Calculated properties

compound & space group & functional & result \\
\hline
NbW3Se8 & Imm2, #44 & PBE+D3(BJ) & lattice constant a 3.317 Å; lattice constant b 25.32 Å; lattice constant c 5.745 Å; density 8.782 g/cm³; mean distance to the nearest neighbour 2.542 Å; shortest distance from Se to its first shell of neighbours 2.532 Å \\
Y2SSe2 & P-6m2 & HSE06@PBE & calculated band gap 1.85 eV \\